First-principles data

gaseous Ni(EtCp)H, name: (ethylcyclopentadienyl)hydridonickel by ωB97M-V//ωB97X-D3(BJ) => Ni-centred 3d character of the orbital holding the additional electron in the structurally relaxed anion 72 %, C-centred 2p character of the orbital holding the additional electron in the structurally relaxed anion 12 %, Ni-centred 4s character of the orbital holding the additional electron in the structurally relaxed anion 12 %, r.m.s. radius of the attached electron's orbital in the geometry-optimised anion 1.4 Å